Calculated properties

compound	space group	case	method	remark	result
HfO₂	#29	substitutional nitrogen impurity at the oxygen site, on O bonded to 4 Hf at 2.18 Å on average, magnetization 0 μB per cell at charge +5 and 1 μB per cell at charge +4, not the lowest-energy form at charge +5	HISS	it has rearranged away from the named sites; one charge is never the lowest (negative U); an unsure charge correction; a lower structure may be missing; such values missed their lab check	photoluminescence linewidth at 0 K for recombination of a conduction-band electron with the defect in charge state +5 0.59 eV
wurtzite GaN	P63mc	Mn on Ga's site next to Sn on Ga's site, net spin 4 μB at charge +1 and 5 μB at charge 0	DD-r²SCAN	such values missed their lab check	photoluminescence linewidth at 0 K for recombination of a conduction-band electron with the defect in charge state +1 0.50 eV; emission FWHM at 0 K for hole capture in charge state 0 0.42 eV
Si	-	chromium in an interstitial position adjacent to a substitutional zinc atom, μ_tot(q = 0) = 4 μB, μ_tot(q = -1) = 5 μB	DD-r²SCAN	such values missed their lab check	photoluminescence linewidth at 0 K for recombination of a conduction-band electron with the defect in charge state 0 0.09 eV; emission FWHM at 0 K for hole capture in charge state -1 0.10 eV
HfZrO₄	#7	substitutional iron impurity at the hafnium site, μ_tot(q = -1) = 5 μB, μ_tot(q = -2) = 4 μB	DD-r²SCAN	the host also self-traps holes; such values missed their lab check	emission FWHM at 0 K for hole capture in charge state -2 0.55 eV
AlN	-	substitutional iridium impurity at the aluminum site, μ_tot(q = +1) = 1 μB, μ_tot(q = 0) = 2 μB	HISS	such values missed their lab check	photoluminescence linewidth at 0 K for recombination of a conduction-band electron with the defect in charge state +1 0.55 eV; emission FWHM at 0 K for hole capture in charge state 0 0.52 eV
beta-Si3N4	P63/m	Mg on Si's site next to Si on N's site, on the N site with 3 Si neighbours at a mean 1.74 Å, net spin 1 μB at charge +2 and 0 μB at charge +1, in a metastable form at charge +1	DFT-r2SCAN	it has rearranged away from the named sites; a lower electronic state was found; such values missed their lab check	photoluminescence linewidth at 0 K for recombination of a conduction-band electron with the defect in charge state +2 0.45 eV; emission FWHM at 0 K for hole capture in charge state +1 0.53 eV
zircon-type HfSiO₄	-	substitutional lanthanum impurity at the hafnium site, μ_tot(q = +1) = 2 μB, μ_tot(q = 0) = 1 μB	DFT-r2SCAN	less sure for a partly filled level; one charge would lose its carrier to a band; depends on the cell's size; such values missed their lab check	photoluminescence linewidth at 0 K for recombination of a conduction-band electron with the defect in charge state +1 0.41 eV
α-Al₂O₃	-	substitutional tantalum impurity at the aluminum site, μ_tot(q = +2) = 0 μB, μ_tot(q = +1) = 1 μB	DFT-HSE06	such values missed their lab check	photoluminescence linewidth at 0 K for recombination of a conduction-band electron with the defect in charge state +2 0.73 eV; emission FWHM at 0 K for hole capture in charge state +1 0.73 eV